Ti4N [Cmmm]; LDA (remark: doubtful: it includes the strain energy of another functional's geometry); E_form: -0.9 eV per atom
intermetallic Ta₄Rh₃ [P6/mmm, #191]; GGA-PBEsol; E_form: -0.4 eV per atom
Ta2Ti3VC3 [P3m1]; HSE06; E_form: -0.7 eV per atom
TiPt2S3Se3 [Cm]; rVV10; E_form: -0.6 eV per atom
intermetallic Ta₂NbIr [P4₂/mmc, #131]; r²SCAN; E_form: -0.5 eV per atom
intermetallic Nb₅Bi [Cmmm, #65]; SevenNet-l3i5 (machine-learned potential) (remark: doubtful: it relaxed to a cell whose proportions differ from the given one's by over 8%); E_form: 0.1 eV per atom
Ti₄AuC₂Sb [P-6m2, #187]; vdW-DF2; E_form: -0.6 eV per atom
intermetallic MgPtPdSn [Pmmm, #47]; HSE06 (remark: doubtful: it includes the strain energy of another functional's geometry); E_form: -0.8 eV per atom
TiW2RuN4 [P-3m1]; LDA (remark: doubtful: it includes the strain energy of another functional's geometry); E_form: -1.0 eV per atom
LiH₂N [P-42₁m, #113]; r2SCAN+D3(BJ); E_form: -0.6 eV per atom [experiment: LiH2N (I-4): formation enthalpy = -179.5 kJ/mol (single crystal, 298 K)]
Si₇C₅ [P31m, #157]; GGA-PBEsol; E_form: 0.0 eV per atom
barium gold aluminum germanide BaAuAl₂Ge [I4mm, #107]; HSE06; E_form: -0.6 eV per atom
mercury cadmium tin telluride HgCd₂Sn₂Te₅ [Imm2, #44]; GGA-PBEsol; E_form: -0.2 eV per atom
Ga₂CO [I-42d, #122]; WC (remark: doubtful: it includes the strain energy of another functional's geometry); E_form: -0.6 eV per atom
InAlB₂N₄ [Pm, #6]; SCAN (remark: doubtful: it includes the strain energy of another functional's geometry); E_form: -0.7 eV per atom
yttrium titanium aluminum carbide Y₂TiAlC [P4/mmm, #123]; HSE06 (remark: doubtful: it includes the strain energy of another functional's geometry); E_form: -0.5 eV per atom
intermetallic WNi₂ [Immm, #71]; r2SCAN+rVV10; E_form: 0.0 eV per atom
cadmium tin bismuth arsenide Cd₂Sn₂BiAs₃ [C2, #5]; GGA-PBEsol; E_form: 0.0 eV per atom
tungsten boride WB₂ [R-3m, #166]; PET-OMAD-S (machine-learned potential); E_form: -0.4 eV per atom
ZrTi2Pd [P4/mmm]; GGA-PBEsol; E_form: -0.3 eV per atom
KScSe2 [R-3m]; PET-OMAD-S (machine-learned potential); E_form: -1.6 eV per atom
Hg2SSe [I-42d]; r2SCAN+D4; E_form: -0.3 eV per atom
CuBSSe [I2₁2₁2₁, #24]; r²SCAN; E_form: -0.3 eV per atom
zinc silicide Zn₄Si [I-42m, #121]; r2SCAN+D3(BJ); E_form: 0.3 eV per atom
HgZn₄Se₂Te₃ [R3m, #160]; HSE06; E_form: -0.6 eV per atom
molybdenum palladium germanide MoPdGe [P-62m, #189]; MS1 (remark: doubtful: it includes the strain energy of another functional's geometry); E_form: -0.2 eV per atom
lead zinc sulfide Pb₃Zn₂S₅ [R-3m, #166]; rev-vdW-DF2 (remark: doubtful: it includes the strain energy of another functional's geometry); E_form: -0.6 eV per atom
Ga4AlSb4As [I-4m2]; HSE06; E_form: -0.3 eV per atom
intermetallic Rh₃NiGa₂ [P-3m1, #164]; r²SCAN; E_form: -0.5 eV per atom
CsH₂I [Pmmn, #59]; BEEF-vdW (remark: doubtful: it relaxed to a cell whose proportions differ from the given one's by over 8%); E_form: -0.9 eV per atom
intermetallic BaPdInAl [R3m, #160]; LDA; E_form: -0.5 eV per atom
VFe4AlGe2 [R-3m]; r²SCAN; E_form: -0.1 eV per atom